Relaxed structures from a DFT study of O on C's site near the interface of SiO2 on the polar faces of 4H-SiC

They can include metastable forms and reference structures, such as a clean host or a free molecule. Learned potentials proposed many of the starting structures, and made any amorphous part.

A periodic cell (C90H8O64Si120), relaxed in r2SCAN:
282
Lattice="11.0972 0 0 -0.4268 11.089 0 -0.8096 0.6209 25.9901" pbc="T T T"
C 4.055 4.689 0.517
C 10.875 0.102 0.745
C 7.972 1.046 0.721
C 4.941 1.648 0.653
C 0.998 5.322 0.728
C 6.148 6.87 0.721
C 8.302 9.025 0.698
C 2.368 10.495 0.693
C 1.905 2.37 0.754
C 10.031 3.054 0.781
C 7.038 3.899 0.767
C 9.19 6.071 0.814
C 0.244 8.262 0.784
C 5.291 9.795 0.773
O 3.183 7.581 0.978
Si 3.633 2.906 1.24
Si 1.49 0.629 1.344
Si 6.607 2.18 1.34
Si 5.751 5.137 1.297
Si 2.756 5.82 1.251
Si 7.045 10.314 1.253
Si 4.046 11.043 1.345
Si 0.625 3.57 1.381
Si 8.747 4.317 1.382
Si -0.219 6.581 1.441
Si 7.861 7.327 1.354
Si 4.913 8.085 1.358
Si 1.914 8.819 1.358
Si 10.016 9.491 1.359
Si 9.652 1.358 1.479
C 1.488 0.656 3.236
C 6.606 2.151 3.229
C 3.629 2.899 3.167
C 5.738 5.108 3.198
C 2.757 5.833 3.155
C 7.887 7.318 3.237
C 4.886 8.069 3.224
C 1.921 8.801 3.228
C 10.018 9.513 3.245
C 7.042 10.308 3.179
C 4.044 11.033 3.23
C 9.614 1.381 3.316
C 0.631 3.604 3.259
C 8.745 4.353 3.257
C -0.21 6.568 3.291
Si 5.322 3.383 3.845
Si 2.347 4.11 3.839
Si 4.466 6.334 3.84
Si 6.607 8.571 3.84
Si 6.182 0.428 3.853
Si 3.196 1.174 3.851
Si 0.223 1.885 3.906
Si 8.311 2.627 3.884
Si 10.453 4.837 3.891
Si 7.45 5.591 3.856
Si 1.5 7.07 3.866
Si 9.591 7.802 3.889
Si 3.62 9.312 3.872
Si 0.629 10.026 3.876
Si 8.738 10.745 3.885
C 6.178 0.414 5.747
C 5.321 3.377 5.744
C 2.35 4.121 5.742
C 7.45 5.593 5.746
C 4.462 6.34 5.735
C 6.597 8.563 5.736
C 3.192 1.169 5.755
C 0.211 1.891 5.784
C 8.306 2.628 5.765
C 10.451 4.846 5.768
C 1.501 7.072 5.753
C 9.593 7.805 5.769
C 3.615 9.302 5.761
C 0.63 10.026 5.769
C 8.732 10.75 5.769
Si 1.49 0.666 6.403
Si 9.587 1.391 6.383
Si 6.595 2.134 6.378
Si 3.622 2.888 6.391
Si 0.645 3.622 6.384
Si 8.735 4.357 6.375
Si 5.739 5.106 6.367
Si 2.769 5.84 6.391
Si -0.211 6.575 6.377
Si 7.872 7.324 6.366
Si 4.892 8.066 6.377
Si 1.914 8.798 6.395
Si 10.017 9.53 6.399
Si 7.023 10.277 6.395
Si 4.045 11.026 6.392
C 8.735 4.356 8.25
C 5.732 5.111 8.248
C -0.208 6.58 8.25
C 7.867 7.332 8.24
C 1.484 0.67 8.291
C 9.583 1.39 8.255
C 6.587 2.126 8.26
C 3.619 2.884 8.288
C 0.648 3.626 8.26
C 2.764 5.841 8.284
C 4.891 8.064 8.269
C 1.911 8.797 8.281
C 10.016 9.535 8.281
C 7.02 10.28 8.285
C 4.04 11.021 8.287
Si 6.997 3.857 8.845
Si 9.166 6.113 8.834
Si 7.879 0.918 8.92
Si 4.888 1.652 8.945
Si 1.914 2.4 8.93
Si 10.043 3.105 8.856
Si 4.038 4.607 8.925
Si 1.056 5.345 8.918
Si 6.168 6.831 8.896
Si 3.192 7.566 8.924
Si 0.201 8.301 8.907
Si 8.301 9.046 8.908
Si 5.314 9.784 8.927
Si 2.336 10.524 8.921
Si -0.66 11.266 8.912
C 10.051 3.095 10.716
C 6.986 3.848 10.694
C 9.162 6.119 10.681
C 7.879 0.923 10.829
C 1.909 2.41 10.834
C 4.039 4.61 10.83
C 1.052 5.343 10.825
C 6.167 6.83 10.791
C 3.193 7.568 10.827
C 0.194 8.296 10.795
C 8.296 9.046 10.801
C 5.31 9.784 10.829
C 2.328 10.525 10.806
C -0.667 11.275 10.802
C 4.882 1.651 10.872
Si 8.733 4.355 11.114
Si 1.472 0.676 11.418
Si 5.772 5.093 11.402
Si -0.258 6.562 11.408
Si 7.882 7.3 11.399
Si 1.896 8.8 11.428
Si 10.014 9.544 11.406
Si 7.02 10.281 11.449
Si 9.587 1.426 11.462
Si 6.607 2.164 11.462
Si 3.601 2.901 11.509
Si 0.604 3.622 11.466
Si 2.764 5.845 11.466
Si 4.901 8.061 11.474
Si 4.022 10.998 11.488
C 8.736 4.339 12.838
C 1.474 0.679 13.272
C 5.813 5.081 13.281
C -0.288 6.535 13.308
C 7.898 7.272 13.294
C 1.874 8.798 13.299
C 10.014 9.56 13.273
C 7.017 10.281 13.335
C 9.582 1.454 13.437
C 6.617 2.177 13.394
C 0.562 3.626 13.416
C 2.78 5.86 13.37
C 4.915 8.055 13.414
C 4.016 10.981 13.406
C 3.58 2.921 13.469
Si 7.634 5.439 13.813
Si 8.353 2.88 13.897
Si 10.193 4.794 13.866
Si 4.551 6.299 13.938
Si 1.417 7.075 13.908
Si 9.592 7.818 13.861
Si 0.614 10.048 13.897
Si 8.726 10.779 13.94
Si 6.163 0.428 13.978
Si 3.16 1.147 13.973
Si 0.223 1.875 14.004
Si 5.344 3.413 13.976
Si 6.657 8.528 13.973
Si 3.55 9.217 14.044
Si 2.243 4.196 14.054
C 8.717 4.409 15.163
H 1.252 7.152 15.353
O 9.531 7.954 15.491
O 0.664 10.218 15.541
O 6.038 0.431 15.591
O 2.952 1.03 15.602
O 5.5 3.623 15.607
O 4.788 6.162 15.566
O 6.979 8.568 15.603
O 8.727 10.525 15.571
O 0.424 1.665 15.663
O 1.98 4.482 15.667
O 3.31 8.942 15.656
Si 8.476 9.015 16.142
Si 1.526 0.55 16.235
H 8.697 4.45 16.249
Si 5.172 4.91 16.539
H 10.384 1.748 17.125
Si 2.381 5.133 17.109
O 2.42 6.749 17.096
Si 3.054 8.248 17.122
Si 6.2 0.742 17.159
O 7.425 1.784 17.31
O 3.861 4.568 17.416
O 6.26 5.269 17.669
O 8.733 8.967 17.706
O 1.638 0.427 17.832
O 4.863 1.443 17.762
O 4.518 8.175 17.781
O 6.064 10.397 17.869
O 9.981 1.519 17.974
O 2.063 9.113 18.062
O 1.478 4.579 18.329
Si 8.574 2.165 18.385
O 8.708 3.787 18.492
Si 5.549 9.06 18.641
O 8.926 6.487 18.688
Si 8.358 7.989 18.935
Si 1.455 10.331 18.949
O 6.746 8.048 19.029
Si 4.535 2.194 19.169
O 2.977 2.607 19.285
Si 5.865 5.021 19.268
O 5.477 3.462 19.423
Si 8.686 5.082 19.472
O 0.022 10.029 19.619
Si 1.865 3.706 19.658
H 4.812 5.913 19.74
O 8.106 1.496 19.784
O 4.822 9.542 19.98
O 7.216 5.22 20.139
O 0.509 2.996 20.191
O 2.479 10.688 20.165
O 4.93 1.14 20.316
O 8.992 8.608 20.264
O 9.789 4.874 20.625
Si 4.027 10.729 20.707
Si 10.047 9.712 20.788
O 2.404 4.662 20.879
Si 8.645 1.201 21.273
Si -0.531 3.613 21.285
O 9.21 11.012 21.275
O 9.508 2.496 21.731
O 0.957 6.687 21.72
O -0.297 9.056 22.045
Si 1.6 5.274 22.159
O 4.611 10.68 22.226
O 7.361 1.009 22.255
O 0.382 4.218 22.496
Si 0.216 7.706 22.756
Si 5.638 11.578 23.093
O 9.983 6.858 23.239
Si 2.728 8.806 23.309
O 2.471 5.511 23.507
O 5.178 1.602 23.835
O 1.226 8.103 23.954
O 8.865 4.488 24.113
O 2.504 10.312 24.051
O 9.784 2.041 24.319
O 4.141 3.776 24.284
O 4.997 6.107 24.284
O 6.661 8.283 24.298
O 8.724 10.379 24.326
O 6.186 10.725 24.35
O 0.018 11.236 24.314
O 2.558 1.703 24.437
Si 9.619 5.914 24.473
O 3.891 8.386 24.538
Si 3.635 5.251 24.591
Si 4.049 2.261 24.752
Si 5.256 7.615 24.829
Si 7.323 9.695 24.828
Si 1.553 11.308 24.795
Si 9.659 11.626 24.862
Si 8.819 3.137 25.034
O 7.454 2.168 25.319
O -0.061 5.697 25.301
O 8.566 6.783 25.365
H 1.025 3.013 25.649
H 6.25 4.511 25.661
H -0.56 8.837 25.677
H 4.416 10.393 25.673

A periodic cell (C90H8O64Si120), relaxed in r2SCAN:
282
Lattice="11.0972 0 0 -0.4268 11.089 0 -0.8096 0.6209 25.9901" pbc="T T T"
C 4.077 4.57 0.455
C 4.942 1.624 0.628
C 0.911 5.26 0.633
C 1.889 2.37 0.742
C 6.088 6.866 0.725
C 8.291 9.011 0.702
C 10.857 0.1 0.766
C 7.967 1.027 0.757
C 10.006 3.031 0.777
C 7.031 3.889 0.775
Si 2.722 5.846 0.789
C 9.171 6.074 0.784
C 0.291 8.28 0.824
C 5.336 9.834 0.807
C 2.329 10.583 0.83
Si 3.631 2.881 1.22
O 3.305 7.983 1.158
Si 6.599 2.171 1.346
Si 5.71 5.111 1.295
Si 7.064 10.325 1.291
Si 1.457 0.673 1.392
Si 0.599 3.564 1.356
Si 8.74 4.314 1.378
Si -0.213 6.572 1.405
Si 7.835 7.315 1.355
Si 10.018 9.486 1.382
Si 4.055 11.058 1.382
Si 9.638 1.356 1.505
Si 4.95 8.169 1.464
Si 1.932 8.917 1.494
C 2.752 5.879 3.036
C 3.623 2.902 3.149
C 6.598 2.155 3.235
C 0.624 3.62 3.237
C 5.724 5.111 3.192
C 7.882 7.321 3.238
C 7.051 10.316 3.21
C 1.467 0.682 3.274
C 9.612 1.395 3.338
C 8.739 4.362 3.253
C -0.216 6.574 3.264
C 4.925 8.098 3.298
C 1.901 8.84 3.323
C 10.011 9.523 3.265
C 4.049 11.047 3.261
Si 5.309 3.39 3.84
Si 2.35 4.162 3.771
Si 4.437 6.346 3.804
Si 1.509 7.069 3.836
Si 6.185 0.437 3.875
Si 3.187 1.192 3.864
Si 0.218 1.914 3.923
Si 8.304 2.639 3.888
Si 10.452 4.851 3.877
Si 7.438 5.596 3.851
Si 9.593 7.802 3.885
Si 6.627 8.581 3.885
Si 3.625 9.328 3.916
Si 0.612 10.05 3.923
Si 8.739 10.758 3.908
C 5.316 3.386 5.742
C 2.349 4.141 5.71
C 7.445 5.603 5.745
C 4.454 6.351 5.723
C 1.498 7.079 5.744
C 6.179 0.425 5.766
C 3.188 1.182 5.767
C 0.206 1.913 5.798
C 8.301 2.64 5.77
C 10.447 4.858 5.761
C 9.593 7.813 5.771
C 6.61 8.575 5.769
C 3.617 9.318 5.793
C 0.62 10.046 5.803
C 8.733 10.764 5.788
Si 1.485 0.685 6.417
Si 9.585 1.407 6.391
Si 6.591 2.148 6.383
Si 3.613 2.908 6.381
Si 0.649 3.644 6.375
Si 8.733 4.37 6.372
Si 5.73 5.119 6.359
Si 2.766 5.852 6.379
Si -0.208 6.584 6.372
Si 7.877 7.33 6.376
Si 4.894 8.071 6.383
Si 1.909 8.804 6.399
Si 10.013 9.539 6.414
Si 7.026 10.289 6.415
Si 4.044 11.041 6.408
C 5.73 5.121 8.246
C 1.482 0.683 8.303
C 9.581 1.402 8.264
C 6.585 2.138 8.267
C 3.616 2.898 8.286
C 0.65 3.641 8.258
C 8.736 4.367 8.251
C 2.763 5.851 8.282
C -0.208 6.59 8.251
C 7.869 7.338 8.25
C 4.892 8.071 8.277
C 1.909 8.805 8.289
C 10.012 9.543 8.295
C 7.02 10.292 8.302
C 4.038 11.034 8.3
Si 6.996 3.869 8.845
Si 9.168 6.121 8.837
Si 7.878 0.931 8.927
Si 4.885 1.666 8.947
Si 1.913 2.414 8.931
Si 10.044 3.118 8.855
Si 4.037 4.62 8.922
Si 1.058 5.357 8.916
Si 6.168 6.838 8.898
Si 3.191 7.574 8.924
Si 0.2 8.308 8.912
Si 8.299 9.054 8.917
Si 5.312 9.794 8.932
Si 2.333 10.533 8.925
Si -0.662 11.276 8.918
C 10.053 3.105 10.718
C 6.986 3.858 10.697
C 9.165 6.126 10.686
C 7.879 0.933 10.837
C 1.909 2.42 10.838
C 4.04 4.619 10.832
C 1.053 5.352 10.827
C 6.167 6.837 10.796
C 3.193 7.576 10.831
C 0.194 8.303 10.802
C 8.296 9.053 10.81
C 5.31 9.792 10.836
C 2.327 10.533 10.813
C -0.668 11.283 10.81
C 4.881 1.661 10.877
Si 8.734 4.362 11.116
Si 1.473 0.685 11.42
Si 5.772 5.101 11.403
Si -0.256 6.569 11.41
Si 7.883 7.306 11.401
Si 1.897 8.807 11.431
Si 10.014 9.551 11.41
Si 9.588 1.436 11.464
Si 6.606 2.173 11.464
Si 3.602 2.911 11.51
Si 0.605 3.631 11.466
Si 2.765 5.852 11.466
Si 4.901 8.068 11.474
Si 7.021 10.288 11.451
Si 4.021 11.007 11.489
C 8.737 4.345 12.841
C 1.475 0.685 13.278
C 5.814 5.087 13.286
C -0.287 6.541 13.312
C 7.899 7.277 13.297
C 1.876 8.804 13.306
C 10.015 9.566 13.279
C 7.02 10.286 13.337
C 9.583 1.46 13.444
C 6.618 2.182 13.401
C 0.563 3.633 13.419
C 2.781 5.866 13.373
C 4.915 8.061 13.417
C 4.017 10.986 13.41
C 3.582 2.928 13.472
Si 7.635 5.445 13.815
Si 8.354 2.886 13.9
Si 10.194 4.8 13.867
Si 4.551 6.305 13.939
Si 1.418 7.08 13.91
Si 9.594 7.822 13.861
Si 0.616 10.053 13.9
Si 8.727 10.785 13.942
Si 6.166 0.429 13.975
Si 3.162 1.154 13.974
Si 0.225 1.882 14.005
Si 5.345 3.419 13.978
Si 6.657 8.533 13.97
Si 3.553 9.222 14.045
Si 2.245 4.201 14.052
C 8.718 4.416 15.166
H 1.254 7.155 15.356
O 9.531 7.955 15.493
O 0.668 10.222 15.547
O 6.048 0.406 15.591
O 2.958 1.035 15.607
O 5.501 3.63 15.612
O 4.784 6.171 15.571
O 6.975 8.57 15.604
O 8.726 10.527 15.576
O 0.43 1.671 15.667
O 1.989 4.48 15.668
O 3.32 8.941 15.663
Si 8.472 9.014 16.135
Si 1.531 0.555 16.235
H 8.698 4.458 16.252
Si 5.175 4.919 16.538
Si 6.211 0.732 17.149
H 10.397 1.746 17.088
Si 2.384 5.13 17.107
O 2.419 6.746 17.107
Si 3.05 8.245 17.12
O 7.441 1.767 17.297
O 3.868 4.576 17.426
O 4.878 1.45 17.739
O 6.265 5.282 17.669
O 8.719 8.956 17.703
O 1.647 0.426 17.836
O 4.496 8.187 17.822
O 10.006 1.521 17.945
O 6.054 10.398 17.892
O 2.051 9.104 18.06
O 1.479 4.563 18.323
Si 8.595 2.147 18.364
O 8.708 3.769 18.489
O 8.93 6.47 18.691
Si 5.546 9.062 18.665
Si 8.343 7.967 18.918
Si 1.458 10.325 18.941
O 6.733 8.03 19.03
Si 4.546 2.204 19.138
O 2.98 2.574 19.252
Si 5.875 5.029 19.265
O 5.474 3.474 19.414
Si 8.695 5.059 19.471
Si 1.871 3.671 19.635
O 0.033 10.011 19.623
H 4.83 5.924 19.75
O 8.141 1.456 19.758
O 4.854 9.551 20.032
O 7.227 5.208 20.14
O 0.52 2.959 20.179
O 8.971 8.599 20.246
O 2.487 10.652 20.174
O 4.954 1.153 20.287
O 9.805 4.837 20.617
Si 4.035 10.766 20.696
Si 10.039 9.684 20.767
O 2.441 4.607 20.859
Si 8.657 1.162 21.254
Si -0.518 3.572 21.278
O 9.244 10.989 21.283
O 0.924 6.594 21.613
O 9.508 2.463 21.721
O -0.327 8.95 22.004
Si 1.632 5.221 22.13
O 7.348 0.905 22.182
O 4.468 10.719 22.264
O 0.418 4.166 22.486
Si 0.009 7.502 22.598
O 9.772 6.673 23.059
Si 5.627 11.554 23.065
O 2.546 5.566 23.432
O 5.337 1.696 23.806
O 0.911 7.699 23.893
O 8.7 4.413 24.096
O 3.79 3.569 24.154
O 2.849 1.135 24.328
O 9.761 2.012 24.313
O 5.088 5.889 24.323
O 3.79 8.005 24.338
O 6.567 8.247 24.302
O 8.692 10.357 24.342
O 6.145 10.667 24.304
Si 9.463 5.84 24.406
O 0.016 11.226 24.369
Si 3.651 5.101 24.554
Si 4.084 2.106 24.726
O 2.089 9.636 24.716
Si 5.237 7.449 24.833
Si 2.199 8.002 24.811
Si 7.281 9.659 24.835
Si 9.636 11.606 24.888
Si 8.779 3.086 25.048
Si 1.499 11.078 24.987
O -0.23 5.585 25.217
O 8.491 6.781 25.318
O 7.456 2.088 25.351
H 0.997 2.977 25.635
H 6.254 4.495 25.671
H -0.516 8.9 25.716
H 4.468 10.39 25.706

A periodic cell (C90H8O64Si120, charge +1, net moment 1 μB), relaxed in r2SCAN:
282
Lattice="11.0972 0 0 -0.4268 11.089 0 -0.8096 0.6209 25.9901" pbc="T T T"
C 4.05 4.683 0.513
C 4.937 1.645 0.649
C 10.866 0.102 0.745
C 7.964 1.043 0.719
C 0.994 5.323 0.727
C 6.131 6.873 0.71
C 8.293 9.025 0.692
C 2.36 10.499 0.697
C 1.896 2.369 0.754
C 10.023 3.056 0.777
C 7.032 3.899 0.765
C 9.184 6.072 0.809
C 0.239 8.262 0.783
C 5.283 9.789 0.775
O 3.184 7.585 0.958
Si 3.625 2.899 1.247
Si 6.603 2.179 1.345
Si 5.744 5.131 1.303
Si 2.751 5.811 1.262
Si 7.04 10.314 1.264
Si 1.476 0.635 1.357
Si 0.617 3.57 1.385
Si 8.741 4.318 1.386
Si -0.226 6.58 1.446
Si 7.857 7.329 1.357
Si 4.911 8.088 1.387
Si 1.904 8.82 1.37
Si 10.008 9.492 1.365
Si 4.044 11.045 1.354
Si 9.643 1.36 1.483
C 1.483 0.655 3.239
C 6.602 2.15 3.229
C 3.625 2.897 3.166
C 5.734 5.109 3.196
C 2.754 5.833 3.156
C 7.88 7.317 3.233
C 4.882 8.067 3.233
C 1.917 8.8 3.229
C 10.012 9.512 3.245
C 7.038 10.307 3.181
C 4.04 11.032 3.231
C 9.609 1.381 3.316
C 0.625 3.605 3.258
C 8.741 4.353 3.256
C -0.215 6.568 3.29
Si 5.318 3.381 3.85
Si 2.342 4.108 3.845
Si 6.606 8.571 3.85
Si 6.178 0.428 3.86
Si 3.192 1.173 3.858
Si 0.217 1.886 3.913
Si 8.306 2.628 3.889
Si 10.448 4.837 3.897
Si 7.446 5.59 3.861
Si 4.462 6.33 3.85
Si 1.494 7.068 3.872
Si 9.587 7.801 3.894
Si 3.615 9.313 3.881
Si 0.622 10.025 3.884
Si 8.734 10.746 3.892
C 6.174 0.414 5.749
C 5.318 3.377 5.744
C 2.346 4.12 5.742
C 7.446 5.592 5.746
C 4.458 6.339 5.738
C 6.594 8.562 5.739
C 3.189 1.168 5.756
C 0.207 1.891 5.785
C 8.303 2.627 5.766
C 10.447 4.845 5.769
C 1.497 7.071 5.753
C 9.589 7.804 5.77
C 3.611 9.301 5.763
C 0.627 10.025 5.771
C 8.729 10.75 5.77
Si 1.486 0.665 6.408
Si 9.584 1.391 6.389
Si 6.592 2.134 6.384
Si 3.618 2.887 6.396
Si 0.641 3.622 6.39
Si 8.732 4.356 6.38
Si 5.736 5.105 6.373
Si 2.766 5.839 6.397
Si -0.215 6.574 6.382
Si 7.869 7.323 6.373
Si 4.889 8.065 6.384
Si 1.911 8.797 6.401
Si 10.014 9.528 6.405
Si 7.021 10.277 6.401
Si 4.042 11.025 6.399
C 5.729 5.109 8.25
C 7.864 7.331 8.242
C 1.482 0.668 8.292
C 9.58 1.389 8.257
C 6.584 2.125 8.262
C 3.616 2.883 8.289
C 0.646 3.625 8.262
C 8.733 4.355 8.252
C 2.761 5.84 8.286
C -0.211 6.58 8.252
C 4.889 8.063 8.271
C 1.909 8.796 8.284
C 10.014 9.534 8.283
C 7.017 10.279 8.288
C 4.038 11.02 8.289
Si 6.995 3.856 8.849
Si 9.164 6.112 8.838
Si 7.877 0.917 8.924
Si 4.886 1.651 8.949
Si 1.912 2.399 8.934
Si 10.04 3.104 8.86
Si 4.036 4.606 8.929
Si 1.053 5.344 8.922
Si 6.166 6.83 8.901
Si 3.19 7.565 8.928
Si 0.199 8.3 8.912
Si 8.299 9.045 8.913
Si 5.312 9.783 8.931
Si 2.333 10.522 8.925
Si -0.662 11.265 8.916
C 10.05 3.094 10.718
C 6.984 3.847 10.697
C 9.161 6.118 10.684
C 7.878 0.922 10.831
C 1.907 2.408 10.836
C 4.038 4.609 10.832
C 1.05 5.342 10.827
C 6.165 6.829 10.794
C 3.192 7.567 10.829
C 0.192 8.294 10.798
C 8.295 9.044 10.804
C 5.309 9.783 10.831
C 2.326 10.524 10.809
C -0.668 11.274 10.805
C 4.88 1.65 10.873
Si 8.731 4.353 11.118
Si 1.471 0.675 11.422
Si 5.771 5.092 11.405
Si -0.259 6.56 11.412
Si 7.881 7.298 11.404
Si 1.895 8.799 11.431
Si 10.013 9.543 11.41
Si 9.586 1.425 11.465
Si 6.606 2.163 11.464
Si 3.6 2.9 11.511
Si 0.603 3.621 11.469
Si 2.763 5.843 11.468
Si 4.9 8.059 11.477
Si 7.02 10.279 11.452
Si 4.021 10.997 11.489
C 8.736 4.338 12.841
C 1.474 0.677 13.277
C 5.812 5.08 13.285
C -0.288 6.534 13.312
C 7.898 7.271 13.298
C 1.874 8.796 13.303
C 10.014 9.559 13.278
C 7.017 10.279 13.339
C 9.582 1.453 13.441
C 6.617 2.175 13.396
C 0.562 3.625 13.42
C 2.78 5.858 13.372
C 4.915 8.054 13.418
C 4.016 10.979 13.407
C 3.58 2.92 13.47
Si 7.633 5.438 13.817
Si 8.353 2.878 13.899
Si 10.193 4.793 13.869
Si 4.55 6.297 13.939
Si 1.417 7.073 13.911
Si 9.593 7.816 13.864
Si 0.615 10.046 13.901
Si 8.726 10.779 13.942
Si 6.163 0.426 13.975
Si 3.161 1.147 13.972
Si 0.223 1.874 14.007
Si 5.344 3.411 13.977
Si 6.658 8.527 13.977
Si 3.551 9.215 14.044
Si 2.243 4.193 14.055
C 8.716 4.407 15.166
H 1.254 7.149 15.357
O 9.534 7.952 15.495
O 0.67 10.216 15.547
O 6.035 0.427 15.59
O 2.959 1.032 15.603
O 5.499 3.619 15.61
O 4.78 6.16 15.57
O 6.982 8.568 15.61
O 8.729 10.527 15.575
O 0.426 1.663 15.668
O 1.986 4.475 15.671
O 3.314 8.939 15.66
Si 8.481 9.016 16.141
Si 1.532 0.552 16.231
H 8.696 4.449 16.252
Si 5.172 4.908 16.537
Si 6.207 0.742 17.149
H 10.389 1.729 17.12
Si 2.385 5.126 17.111
O 2.422 6.742 17.109
Si 3.06 8.238 17.117
O 7.432 1.784 17.303
O 3.866 4.564 17.427
O 6.263 5.274 17.667
O 8.743 8.969 17.709
O 1.657 0.428 17.832
O 4.874 1.443 17.767
O 4.524 8.168 17.785
O 6.071 10.399 17.867
O 9.991 1.513 17.976
O 2.074 9.103 18.071
O 1.482 4.568 18.335
Si 8.581 2.155 18.377
O 8.712 3.776 18.505
Si 5.565 9.056 18.625
O 8.939 6.481 18.688
Si 8.37 7.982 18.927
Si 1.465 10.329 18.936
O 6.759 8.048 19.033
Si 4.543 2.21 19.16
O 2.978 2.587 19.292
Si 5.869 5.035 19.262
O 5.473 3.479 19.432
Si 8.688 5.077 19.471
O 0.034 10.04 19.62
Si 1.863 3.686 19.654
H 4.82 5.931 19.739
O 8.106 1.476 19.773
O 4.84 9.543 19.974
O 7.219 5.228 20.138
O 0.507 2.983 20.203
O 2.487 10.656 20.18
O 4.949 1.159 20.317
O 9.014 8.591 20.265
O 9.788 4.871 20.633
Si 4.047 10.751 20.661
Si 10.049 9.715 20.772
O 2.413 4.634 20.885
Si 8.63 1.184 21.264
Si -0.544 3.6 21.284
O 9.208 10.999 21.285
O 9.488 2.483 21.73
O 1.008 6.685 21.711
O -0.262 9.051 22.025
O 7.324 0.959 22.222
Si 1.609 5.241 22.157
O 4.537 10.635 22.218
O 0.372 4.218 22.498
Si 0.186 7.671 22.7
Si 5.604 11.538 23.068
O 9.987 6.843 23.23
O 2.48 5.516 23.503
Si 2.663 8.836 23.525
O 5.149 1.561 23.82
O 1.241 8.075 23.9
O 8.864 4.485 24.108
O 2.465 10.343 24.057
O 9.778 2.044 24.316
O 4.153 3.763 24.267
O 4.99 6.095 24.281
O 6.676 8.264 24.292
O 8.708 10.387 24.319
O 6.153 10.681 24.32
O 0.001 11.232 24.312
O 2.55 1.716 24.431
O 3.938 8.371 24.422
Si 9.616 5.902 24.477
Si 3.634 5.226 24.599
Si 4.053 2.254 24.754
Si 5.296 7.583 24.832
Si 7.317 9.693 24.827
Si 1.513 11.358 24.83
Si 9.638 11.632 24.867
Si 8.809 3.135 25.035
O 7.446 2.158 25.312
O -0.054 5.72 25.291
O 8.566 6.782 25.359
H 1.011 3.016 25.65
H 6.248 4.506 25.66
H -0.585 8.843 25.677
H 4.429 10.397 25.674
